DFT results

Within DFT-r2SCAN, trigonal RhNaRb$_{2}$I$_{6}$ (P$\bar{3}$m1) is found to have a hole mass (harmonic mean over directions) of 1.116 m_e and a highest zone-centre vibration of the computed cell of 198.0 cm⁻¹.
TaSn (Cmmm) was studied in DFT-r2SCAN, where its density of states within about 0.4 eV of the Fermi level equals 0.489 states/eV per atom and its highest zone-centre vibration of the computed cell equals 209.5 cm⁻¹.
Within DFT-HSE06, orthorhombic Ru$_{2}$W$_{3}$Ta (Cmm2) is found to have a density of states within about 0.2 eV of the Fermi level of 0.635 states/eV per atom.
rhombohedral YCsTe$_{2}$ (R3m) was studied in DFT-PBEsol, where its volume equals 38.0 Å³/atom.
Within WC, monoclinic CdMgB$_{4}$C$_{4}$ (P2/m) (remark: doubtful: the pseudopotential, basis or grid may have caused an error) is found to have a theoretical band gap of 0.17 eV.
cubic CuRh$_{2}$Zr (Fm$\bar{3}$m) was studied in DFT (LDA), where its formation energy equals -0.53 eV/atom.
PdCu4 (I4/m) (+1.5% uniaxial strain along [001]) was studied in OFR2, where its density of states within about 0.2 eV of the Fermi level equals 0.322 states/eV per atom, its energy relative to the unstrained cell equals 0.742 meV/atom and its uniaxial stress, positive in tension equals 1.180 GPa.
Ga2BN2P (Imm2) (+1% uniaxial strain along [001]) was studied in DFT-r2SCAN, where its lowest optical phonon at the zone centre (negative if imaginary) equals 180.4 cm⁻¹, its mean lattice thermal conductivity at 300 K equals 80.01 W/(m K) and its mean lattice thermal conductivity at 300 K with a single isotope of each element equals 85.39 W/(m K).